When Cd1 Hg1 Te2 (space group #115) is calculated with HSE06 (remark: doubtful: it includes the strain energy of another functional's geometry), the E_mix (ref. HgTe and CdTe, both F-43m) is 7.121 meV atom⁻¹.
We ran r2SCAN on Cd1 Hg3 Te4 (space group #215) and found that its E_mix (ref. HgTe and CdTe, both F-43m) is 4.177 meV atom⁻¹.